Calculations on a Te-on-Nb substitution in tetragonal yttrium orthoniobate (25% Te doping) with N12 (remark: doubtful: a reported test of magnetic order or of stability may not show what is said of it) yield a calculated widest gap in the density of states around E$_{F}$ of 1.674 eV and a calculated HOMO-LUMO gap of 0.313 eV. Measurements on undoped YNbO4 (C2/c) find an optical gap of 4.1 eV (absorbance spectrum).

With HSEsol, we obtain for the (11-20) surface of LaIrSbO6 (space group P312) (5.3 Å film) (remark: doubtful: this k-mesh is coarse for a metal) an electron affinity χ of 4.68 eV.

Calculations on monoclinic Si$_{2}$S$_{3}$O (space group C2) with PBEsol yield a Debye temperature (elastic) of 386.1 K.

With HISS, we obtain for a neutral vacancy on the Al sublattice (site 3 of 3) in rhombohedral intermetallic Ca$_{2}$YAl$_{9}$ (space group R$\bar{3}$m) (48-atom supercell) a near-Fermi-level density of states (DOS, window half-width ≈ 0.4 eV) of 0.346 states/eV per atom.

With r2SCAN+rVV10, we obtain for a Si-on-Ga substitution in tetragonal intermetallic FeNiGa$_{2}$ (space group P4/mmm) (1-in-16 replacement) a near-Fermi-level density of states (DOS, window half-width ≈ 0.4 eV) of 0.472 states/eV per atom.

With r2SCAN, we obtain for orthorhombic intermetallic CaY$_{5}$Ag$_{3}$ (space group Amm2) a calculated density of 5.366 g/cm3, a mean nearest-neighbour (NN) spacing of 2.938 Å, a unit-cell parameter a of 5.008 Å, a b-axis length of 13.15 Å, a length of lattice vector c of 7.598 Å and an average distance d$_{avg}$ from Ca to the 4 nearest atoms of 3.043 Å.

Calculations on A15 Ta3Au (space group Pm-3n) with WC yield a near-Fermi-level density of states (DOS, window half-width ≈ 0.4 eV) of 1.125 states/eV per atom.

With r2SCAN, we obtain for a Sn-on-Ti substitution (site 2 of 4) in tetragonal zirconium titanium nitride ZrTiN$_{2}$ (space group P4mm) (25% Sn doping) a unit-cell parameter a of 3.177 Å, a length of lattice vector c of 18.26 Å, a mean distance between the dopant and its 6 nearest neighbours of 2.319 Å and a change in average atomic volume of 5.435 %.